Simulation summary

compound, symmetry, system, method, remark, result
KTlI2, R-3m, -, DFT-HSE06, -, mean electron mass 0.41 m_e
ordered Hf0.75Zr0.25O2, #38, +2% biaxial strain parallel to (001), evGW0@r2SCAN, -, computed band gap 5.97 eV
PbCdSnS3, #156, -, DFT-r2SCAN, -, energy of formation -0.60 eV/atom
YRu3AlBi, #187, -, vdW-DF-C09, -, net moment 0.07 μB/atom
Pt4Cu2InGa, P4/mmm, -, PET-MAD-S 1.6 (machine-learned potential), -, volume 14.7 Å³/atom
2H-caesium nickel fluoride, -, spin polarization neglected, SCAN0, doubtful: it includes the strain energy of another functional's geometry, energy relative to the ferromagnetic start 4355 meV per Ni atom
VGa2O4, Imma, -, DFT-r2SCAN, -, lattice constant a 5.862 Å; lattice constant b 6.001 Å; lattice constant c 8.441 Å; density 5.691 g/cm³; mean distance to the nearest neighbour 1.939 Å
C4H10O, #1, under 3 GPa, rVV10, -, computed band gap 6.04 eV
RuIn3, #136, -, EV93, -, computed smallest direct gap 0.732 eV
Mg3WO6, #146, -, DFT-r2SCAN, -, energy of formation -2.80 eV/atom
YGe2, I4/mmm, -, DFT-HSE06, doubtful: it includes the strain energy of another functional's geometry, energy relative to the AlB2 type structure 136.4 meV/atom
BaCuGa3, #107, +0.8% biaxial strain parallel to (001), DFT-PBEsol, -, computed band gap 0.00 eV